DFT results

the reaction ScBr* → Sc* + Br* on Al/Sc-terminated Al3Sc(111) precovered with 13.8 Al per nm² (1.16 nm² cell) was studied in rev-vdW-DF2, where its Sc-Br distance in the transition state (breaking bond) equals 5.22 Å, its magnitude of the transition state's imaginary frequency (rigid slab) equals 8 cm-1, its net Bader charge on the adsorbate in the transition state equals 0.21 e and its zero-point correction to the forward barrier equals -0.01 eV.